Simulation summary

Within r2SCAN+rVV10 with HSE06 band edges, monolayer PdS2 on Ti(0001) (remark: the sheet didn't stay whole; this method failed a lab check: a barrier's change between two contacts, against spectra) is found to have an electron barrier of 1.34 eV and a hole barrier of 0.897 eV.
Within r2SCAN+rVV10 with HSE06 band edges, Sb(0001)/diamond-type C(111) is found to have an electron barrier of 3.92 eV.
Zr3GeO8(101) covered by DyH2(111) was studied in r2SCAN+rVV10 with HSE06 band edges (remark: this method failed a lab check: a barrier's change between two metals on one substrate; 4f levels left out), where its electron barrier equals 0.79 eV and its hole barrier equals 4.92 eV.
the Si(111)–YSi interface, with interfacial W was studied in r2SCAN with HSE06 band edges (remark: this method failed its lab check), where its electron barrier equals 0.38 eV and its hole barrier equals 0.74 eV.
C in place of N at the interface of TiN(111) on GaN(10-10) (3.03×10¹⁴ per cm²) was studied in r2SCAN (remark: a lone dopant may differ; an idealized interface; this method failed its lab check on Si and Ge), where its electron barrier equals 0.85 eV and its hole barrier equals 1.50 eV.
Within r2SCAN+rVV10 with HSE06 band edges, Y2O3(110) covered by SrMg(110) (remark: this method failed a lab check: a barrier's change between two metals on one substrate) is found to have an electron barrier of 0.95 eV and a hole barrier of 4.73 eV.
Y3Si5 on InAlAs2(110) was studied in r2SCAN with HSE06 band edges (remark: this method failed a lab check: a barrier's change between two contacts on one III–V crystal; this method failed a lab check: a barrier's change between two nitrides or other such compounds on Si or Ge), where its electron barrier equals 0.40 eV and its hole barrier equals 0.96 eV.
the 6H-SiC(0001)–ScSe interface was studied in r2SCAN with HSE06 band edges (remark: this method failed its lab check), where its electron barrier equals 1.13 eV and its hole barrier equals 1.78 eV.
Within r2SCAN+rVV10 with HSE06 band edges, La2SiO5(010) covered by Ti5Si4(001) (remark: this method failed a lab check: a barrier's change between two metals on one substrate) is found to have an electron barrier of 1.85 eV and a hole barrier of 4.39 eV.
Within r2SCAN with HSE06 band edges, the AlSb(110)–La3Sn7 interface (remark: this method failed its lab check) is found to have an electron barrier of 0.82 eV and a hole barrier of 0.75 eV.
monolayer HfSe2 on AuIn2(111) was studied in r2SCAN+rVV10 with HSE06 band edges (remark: this method failed a lab check: a barrier's change between two contacts, against spectra), where its electron barrier equals 0.218 eV and its hole barrier equals 0.918 eV.
Within r2SCAN with hybrid band edges, the amorphous Zn0.8Tm0.2O0.94N0.1/GaN insulator-semiconductor interface (remark: a learned potential made the glass; this method failed a lab check: barrier for electrons; 4f levels left out) is found to have an electron barrier of -0.252 eV.
YAlO3(100) covered by hexagonal NbN(10-10) was studied in r2SCAN+rVV10 with HSE06 band edges (remark: this method failed a lab check: a barrier's change between two metals on one substrate), where its electron barrier equals 4.07 eV and its hole barrier equals 3.28 eV.
Within r2SCAN with HSE06 band edges, HfSi on β-Ga2O3(100) (remark: this method failed its lab check) is found to have an electron barrier of 0.05 eV and a hole barrier of 4.14 eV.
LuN(100) covered by YSe(100) was studied in r2SCAN+rVV10 with HSE06 band edges (remark: this method failed a lab check: a barrier's change between two metals on one substrate), where its electron barrier equals -0.13 eV and its hole barrier equals 1.19 eV.
the AlSb(001)–CoSi interface was studied in r2SCAN with HSE06 band edges (remark: this method failed a lab check: a barrier's change between two contacts on one III–V crystal; this method failed a lab check: a barrier's change between two nitrides or other such compounds on Si or Ge), where its electron barrier equals 0.82 eV and its hole barrier equals 0.75 eV.
Au(001) on Al2O3(01−12) (corundum structure) was studied in r2SCAN+rVV10 with HSE06 band edges, where its electron barrier equals 4.54 eV. In the lab, Au on Al2O3 (amorphous) shows a Schottky barrier for electrons of 4.1 eV (ALD film on (100) Si, not crystallized, internal photoemission).
Within r2SCAN with hybrid band edges, amorphous Nb0.6P0.4O2.5 on 4H-SiC (remark: a learned potential made the glass; this method failed a lab check: barrier for electrons) is found to have an electron barrier of 0.625 eV.
the Ga2AsP(110)–CaSi interface was studied in r2SCAN with HSE06 band edges (remark: this method failed a lab check: a barrier's change between two contacts on one III–V crystal; this method failed a lab check: a barrier's change between two nitrides or other such compounds on Si or Ge), where its electron barrier equals 1.00 eV and its hole barrier equals 0.81 eV.
Within r2SCAN with HSE06 band edges, Ti5Si3 on InP(110) (remark: this method failed a lab check: a barrier's change between two contacts on one III–V crystal; this method failed a lab check: a barrier's change between two nitrides or other such compounds on Si or Ge) is found to have an electron barrier of 0.19 eV and a hole barrier of 1.14 eV.
Im-3m Ta(110) on Fm-3m CaF2(111) was studied in r2SCAN+rVV10 with HSE06 band edges (remark: this method failed a lab check: a barrier's change between two metals on one substrate), where its electron barrier equals 2.92 eV and its hole barrier equals 6.58 eV.
WS2(0001) covered by ZrB2(0001) was studied in r2SCAN+rVV10 with HSE06 band edges (remark: this method failed a lab check: a barrier's change between two metals on one substrate), where its electron barrier equals 0.58 eV and its hole barrier equals 0.92 eV.
Within r2SCAN+rVV10 with HSE06 band edges, Pd(111) on LaScO3(100) (orthorhombic perovskite structure) is found to have an electron barrier of 3.11 eV.
Within r2SCAN with hybrid band edges, the amorphous Sc0.7Mg0.3O1.35/single-layer WS2 insulator-semiconductor interface (remark: a learned potential made the glass; this method failed its lab check) is found to have an electron barrier of 2.591 eV and a hole barrier of 1.164 eV.